CaNbO4 (P21/c) was studied in HSE06, where its static dielectric constant equals 37.1.
hexagonal KGe₂V₃O₉ (No. 194) was studied in r²SCAN+U, with HSE06's ε∞, where its static dielectric constant equals 9.2.
rhombohedral PbSnTeSe (No. 160) was studied in HSE06+D3, where its static dielectric constant equals 288.7.
LuCuTe2 (P3m1) was studied in r²SCANh, where its static dielectric constant equals 15.5.
Zn2Ge3O8 (P4332) was studied in r2SCAN, where its static dielectric constant equals 9.6.
Within r²SCANh, monoclinic Ca₂Si₂As₃P (No. 5) is found to have a static dielectric constant of 22.0.
cubic Cd₃ZnTe₄ (No. 215) was studied in HSEsol, where its static dielectric constant equals 10.0.
tetragonal Cu₂BeGeSe₄ (No. 82) was studied in r2SCAN, where its static dielectric constant equals 12.3.
Within r²SCANh, orthorhombic indium(II) chloride (No. 52) is found to have a static dielectric constant of 13.6.
Within r²SCAN+U, with HSE06's ε∞, monoclinic iron(II) oxide (No. 15) is found to have a static dielectric constant of 15.4. In the lab, FeO (Fm-3m) shows a static permittivity of 14.2 (288 K).
NaO3 (Imm2) was studied in r²SCAN+U, with HSE06's ε∞, where its static dielectric constant equals 4.4.
Cu2ZnSiTe3S (Cm) was studied in r²SCANh, where its static dielectric constant equals 10.8.
cubic In₄SnSe₄ (No. 205) was studied in r²SCAN0, where its static dielectric constant equals 11.5.
Within r²SCAN+rVV10, rhombohedral InSbTe₃ (No. 160) is found to have a static dielectric constant of 71.5.
Within r²SCAN+rVV10, cubic NaInSe₂ (No. 227) is found to have a static dielectric constant of 15.6.
Within HSE06, RbNTeO3F4 (P-1) is found to have a static dielectric constant of 5.7.